First-principles data

crystal	space group	case	functional	ionization potential [eV]	expt.
MgZnS2	P-4m2	(100) surface, ending in MgS over ZnS, from the bulk band edges	HSE06	6.7	-
HfAgF5	Immm	(010) facet, F termination above AgHfF3, from the bulk band edges	HSE06	8.5	-
MgCu2SiTeSe3	Cm	(110) facet, half a plane of Mg termination above Te, from the bulk band edges	HSE06	5.7	-
anticotunnite lithium oxide	-	(001) facet, Li termination above O, from the bulk band edges	r²SCAN	3.9	-
BaBi2Nb2O9	I4/mmm	(102) surface, ending in NbO3 over Bi, from the bulk band edges	r²SCAN	4.7	-
wollastonite-type calcium metagermanate	-	(01-1) facet, O termination above 2 O, from the bulk band edges	r²SCAN	7.4	-
ScSe2	C2/m	(20-1) facet, Se termination above ScSe, from the bulk band edges	r²SCAN	5.4	-
Hf2MgO5	Cmcm	(001) facet, half a plane of MgO termination above O, from the bulk band edges	HSE06	7.0	-
ZrCa2Si4O12	P21/m	(001) facet, 2 O termination above 2 Zr, from the bulk band edges	r²SCAN	7.6	-
BaSb2B4O12	C2/c	(10-1) facet, half a plane of O termination above half a plane of O, B, half a plane of O, O, O, half a plane of O and B, from the bulk band edges	HSE06	9.0	-
SnMg2SiAs4	I-4	(110) facet, MgSiAs2 termination above As, from the bulk band edges	r2SCAN+rVV10	5.5	-
Cd(H2PO3)2·H2O	P-1	(010) facet, H termination above O, from the bulk band edges	r2SCAN+rVV10	8.1	-
K2CdPb	Cmcm	(100) surface, ending in K over CdPb, from the bulk band edges	HSE06	2.1	-
hexagonal tungsten disilicide	-	(10-10) facet, half a plane of W termination above 2 Si, from the bulk band edges	HSE06	4.0	-
ZnCu2SiTe2S2	C2	(110) facet, half a plane of Zn termination above S, from the bulk band edges	r²SCAN	5.4	-
potassium persulfate	P-1	(001) facet, O termination above O and K, from the bulk band edges	r²SCAN	7.2	-
stannite-type copper manganese tin selenide	-	(103) facet, Se termination above Mn, from the bulk band edges	r²SCAN	5.7	-
KPO3NH3	P21/c	(010) surface, ending in 3 O over PH3, from the bulk band edges	HSE06	7.7	-
CuLaCaSe2S	Cmcm	(130) facet, Cu termination above CaS, from the bulk band edges	HSE06	4.8	-
4H-SiC	P63mc	(11-20) surface, ending in SiC over SiC, from the bulk band edges	r²SCAN	6.1	SiC (cubic, F-43m): ionisation energy 7 eV (photoemission threshold)
WInO4	P21/c	(001) facet, O termination above O and InW, from the bulk band edges	r2SCAN+U	5.3	-
alpha-AlF3	R-3c	(10-10) surface, ending in F over AlF, from the bulk band edges	r²SCAN	11.9	-
double perovskite calcium magnesium tungstate	-	(001) facet, Ca2O2 termination above 2 O, from the bulk band edges	HSE06	6.1	-
monoclinic Gd2O3	C2/m	(20-1) surface, ending in O over O and 2 Gd, from the bulk band edges	r²SCAN	6.2	-
Ba2Bi2O2S3	C2/m	(010) surface, ending in S (out of Ba2Bi2O2S3) over Ba2Bi2O2S2 (out of Ba2Bi2O2S3) and Ba2Bi2O2S3, from the bulk band edges	r2SCAN+rVV10	4.9	-
Hg2AgBS4	Pmn21	(110) facet, BS termination above S, from the bulk band edges	r²SCAN	6.0	-
rhombohedral lanthanum gallate	-	(11-20) facet, 2 O termination above O, from the bulk band edges	r²SCAN	6.7	-
Ba2Cu(BO3)2	C2/m	(001) surface, ending in Ba over 2 O, from the bulk band edges	HSE06	4.8	-
AlAg2BO4	I-4	(123) facet, O termination above Ag (out of AgO) and Ag, from the bulk band edges	HSE06	5.9	-
Al3LaCaO7	Cmm2	(100) facet, half a plane of O termination above AlO, from the bulk band edges	HSE06	7.3	-
W2InScO8	P-3m1	(0001) facet, half a plane of In termination above O, from the bulk band edges	HSE06	7.6	-
Ce2NCl3	Ibam	(110) surface, ending in half a plane of Cl over Cl, from the bulk band edges	r2SCAN+U	4.8	-